Crystal	Symmetry	Case	Method	Electron affinity [eV]
(110) Na2LiGaAs2 surface	Cmce	13.9 Å film	DFT (PBEsol)	3.5